First-principles data

Calculations on NiCuAl2 (P2/m) (-0.5% biaxial strain in the (001) plane) with PBEsol yield a distance from Cu to its farthest first-shell neighbor of 2.709 Å and an ε_zz (z normal to the (001) plane) of 0.314 %.

Calculations on CuGaW2O8 (P2) (-3.6% uniaxial strain along [001]) with r2SCAN yield a distance from Cu to its farthest first-shell neighbor of 2.273 Å and an average transverse strain of 1.334 %.

With PBEsol, we obtain for Ag₂CuSn (No. 31) (8 GPa) a distance from Cu to its farthest first-shell neighbor of 2.865 Å and a change in cell volume of -6.044 %.

Calculations on CuZr (No. 63) with r2SCAN yield a distance from Cu to its farthest first-shell neighbor of 3.237 Å.